First-principles data

r²SCAN gives the barium gallium tin germanide Ba3Ga2SnGe [#44] a colour CIELAB (L*) of 72, a colour CIELAB (a*) of -2, a colour CIELAB (b*) of -1 and a colour CIELAB (C*) of 2.